1. Pb1 S3 Si1 (R3c), +2% [0001] uniaxial strain: PBEsol energy difference ΔE with respect to the unstrained lattice 0.390 meV atom⁻¹, tension-positive uniaxial stress 0.248 GPa
2. ordered Ba₀.₅Sr₀.₅TiO₃ (P4/mmm), +1% [110] uniaxial strain: MACE-MPA-0 (machine-learned potential) energy difference ΔE with respect to the unstrained lattice 0.882 meV atom⁻¹, tension-positive uniaxial stress 2.201 GPa